First-principles data

crystal; space group; functional; average distance between each In atom and its closest neighbour [Å]; average distance between each Ga atom and its closest neighbour [Å]
Sr2Zn2In3Ga3; C2; DFT (r2SCAN); 2.677; 2.617